Within HSE06 hybrid DFT, Si on C's site near the interface of SiO2 on 4H-SiC(11-20) (0.3 Å into the 4H-SiC from interface 2, at a site bonded to 1 O + 3 Si) (remark: one site in one model; includes a wider rearrangement of the stack; its depth differs with its charge; this method missed its lab check; includes rebonding) is found to have an ε_vert(+1 → +2) − E_VBM of 4H-SiC of 0.10 eV, an ionic relaxation energy in charge state +2 after a vertical transition from charge state +1 of 1.06 eV and a ΔQ between the relaxed geometries of charge states +2 and +1 of 17.7 amu^½ Å.